Simulation summary

orthorhombic TlCdPuTe3 (No. 63) by r2SCAN+rVV10 -> convex hull distance ΔE_hull 14 meV atom⁻¹, cohesive energy (E_coh) 3.34 eV per atom, density 7.80 g/cm³, DFT+SOC formation energy -0.810 eV per atom
monoclinic La5Ga2Sn5 (No. 12) by DFT-r2SCAN -> ⟨V_Bader⟩(La) 25.6 Å^3, ⟨V_Bader⟩(Ga) 23.6 Å^3, ⟨V_Bader⟩(Sn) 35.9 Å^3
monoclinic Gd3Pd7P4 (No. 12) by DFT-r2SCAN -> number of electrons in occupied 5d states per Gd atom 2.1, occupied Gd 5d band center relative to the Fermi level -3.13 eV, number of electrons in occupied 4f states per Gd atom 7.1, occupied Gd 4f band center relative to the Fermi level -5.17 eV, number of electrons in occupied 4d states per Pd atom 9.2, occupied Pd 4d band center relative to the Fermi level -3.42 eV
Rb2LiLuCl6 (Fm-3m) by r2SCAN+rVV10 -> formation enthalpy -2.5 eV per atom
tetragonal Rb2ZrI4Br2 (No. 139) by r2SCAN+rVV10 -> normalized first moment of the occupied Br 4p projected density of states about the VBM -2.07 eV
cubic Rb4U3SnS12 (No. 229) by DFT-HSE06 -> calculated band gap with SOC 0.68 eV
BaPbMnS3 (Cmcm) by r2SCAN+rVV10 shifted to the HSE06 gap -> n_a(589 nm) 2.75, RI at 589 nm (along b) 2.63, refractive index n_c at 589 nm 2.87
monoclinic La5Ag2Au5 (No. 12) by DFT-r2SCAN -> DOS(E_F) (with SOC) 0.63 per eV per atom